First-principles data

* Al2SiO5 [Pnnm], Ge substituting for Si, 1 in 4: r2SCAN substitution energy 3.76 eV
* BaZnGa [Pnma], (010) surface, 7.3 Å film: PET-MAD-S 1.6 (machine-learned potential) surface energy σ 0.64 J/m2